Simulation summary

clean molybdenum (110) surface, reaction MoCl5 → MoCl4* + Cl* at a full inhibitor layer of bis(dimethylamino)dimethylsilane (bound by SiMe2(NMe2)2 → SiC6H17N2* + ½ H2; 2.0 per nm²), less one molecule per cell,, supercell area 1.54 nm², p_gas = 10 Pa by transition-state theory on optB88-vdW//r2SCAN+rVV10 (remark: not checked against measurements; an upper limit; with estimated vibrations) -> lg of the reactive collision probability at the surface at 400 °C 0.0
CuAl2 (space group I4/mcm), free-standing 0.57 nm thick (110) film, 5 atomic layers, both faces Al-terminated and cut 1.35 Å above the next Al layer, with 4.9 Cl atoms/nm² adsorbed in an ordered layer on the top face, 300 K, current along [001] by RPBE on rescaled r2SCAN geometries (remark: not checked against measurements) -> ballistic conductance per unit width 4.73 G₀/nm, Sharvin conductance per unit area 0.635 ×10¹⁵ S/m², per-area ballistic conductance ratio (G/A)/(G/A)_bulk 0.563, CRTA conductivity divided by the bulk value at identical τ 0.260, ballistic conductance normalised by that of the bare film for the same transport direction 0.712
non-crystalline In–Ga–Zn oxide with [In]:[Ga]:[Zn] = 1:3:6, Zn atom (bonded to 3 O; to 4 O without the defect; 2.29 Å from the defect) at an O vacancy holding one H (charge -1; as H on metal; the missing O was bonded to 1 In, 1 Ga and 2 Zn; nearest metals Ga at 1.9 Å, Zn at 2.0 Å, Zn at 2.3 Å, In at 2.9 Å and Zn at 3.5 Å) by HSE06 on r2SCAN geometries (remark: such values missed their lab check; a learned potential made the glass; it may ionize in a larger cell; metals trap two of the electrons, and in HSE06 such forms are almost never as stable as charge +1) -> ⁶⁷Zn quadrupole coupling C_Q (eQV_zz/h) 49.7 MHz
monoclinic HfO2 (space group P21/c), Sr on Hf's site, in its lowest form at each charge by r²SCAN (remark: not checked against measurements) -> relaxation volume at charge -2, Fermi level at the top of the valence band 15.1 Å^3, relaxation volume (charge state -2, electron reservoir at the CBM) 13.3 Å^3, rate of change of the formation energy with equibiaxial tensile strain in (001), charge -2, Fermi level at the top of the valence band -314 meV/%, strain coefficient of the formation energy for uniaxial stress along [100], tension positive, charge state q = -2, E_F = VBM -158 meV/%
intermediate in the aqueous cleavage of the Ge-H bond of GeF3-H by F⁻, 3 further explicit waters, etchant at 1 mol/L, associative path; at this point: adduct by B3LYP-D4/C-PCM -> Ge–H_LG distance (LG: leaving group) 1.523 Å, germanium–oxygen distance in the new bond 1.808 Å, entering group–reaction centre–leaving group bond angle 127 degrees
MeOH adsorbed on α-cristobalite SiO2(101) with 4.9 single silanols per nm², 0.61 intact molecules per nm² by r2SCAN+rVV10 -> smallest H-acceptor separation among surface-donated O-H···O hydrogen bonds 1.75 Å, largest O-H bond length change upon adsorption 0.018 Å, largest C-O bond length change upon adsorption 0.013 Å, largest C-H bond length change upon adsorption -0.007 Å
reaction CH3CH2CH* → CH3CH2C* + H* on Si-terminated ZrSi2(021) (axes c < a < b) by optB88-vdW//rev-vdW-DF2 (remark: the same calculation in rev-vdW-DF2 missed its lab check) -> activation energy from the adsorbed reactant 0.78 eV
the gas-phase dissociative electron attachment e⁻ + IF2 → IF + F⁻ by ωB97M-V//ωB97X-D3(BJ) (remark: not checked against measurements) -> 0 K thermochemical threshold energy -1.28 eV